Calculations on an O self-interstitial in TiGeO4 in Cmmm, orthorhombic (growth conditions giving the lowest defect formation energy) with r2SCAN with HSE06 band edges (remark: further charges may be stable) yield a formation energy (EF = Eg/2) of 3.79 eV.
With r2SCAN with HSE06 band edges, we obtain for Hf2N2Se in P63/mmc, hexagonal a p-type doping limit above the VBM of -0.18 eV and an n-type Fermi-level limit below the conduction band edge of -1.20 eV.
Calculations on a Te-site vacancy in HgCdTe2 in Cm, monoclinic (2a position with (x, y, z) = (0.44, 0, 0.81)) with r2SCAN+rVV10 with HSE06 band edges (remark: further charges may be stable) yield a (2+/0) CTL above the VBM of 0.39 eV and a (2+/0) CTL below the CBM of 0.34 eV.
With HSE06, we obtain for substitutional Sr on the K site in K2AgSb in Cmcm, orthorhombic a (+/0) CTL above the VBM of 1.64 eV and a (+/0) CTL below the CBM of 0.05 eV.
Calculations on interstitial O in BaGa4O7 in Pmn21 with r2SCAN with HSE06 band edges (remark: further charges may be stable) yield an emission FWHM at 300 K for electron capture in charge state -1 of 0.76 eV.
Calculations on a random alloy of MnIr0.5Rh0.5 in Pm-3m with r²SCAN yield an E_form of -0.40 eV per atom.
With r2SCAN with HSE06 band edges, we obtain for a Sr-site vacancy in Sr4Hf3SnO12 in P-1, triclinic (on the 2i (0.5, 0.03, 0.25) site) (remark: further charges may be stable) a (3+/2+) CTL above the VBM of 0.09 eV, a (3+/2+) CTL below the CBM of 5.84 eV, a (2+/-) CTL above the VBM of 0.55 eV, a (2+/-) CTL below the CBM of 5.38 eV, a (-/2-) CTL above the VBM of 1.19 eV and a (-/2-) CTL below the CBM of 4.74 eV.
With r²SCAN, we obtain for the (100) surface plane of gallium vanadate in I-4, tetragonal (terminated by O over O and GaV) an O surface-atom displacement along the outward normal, referenced to the slab center of -0.20 Å.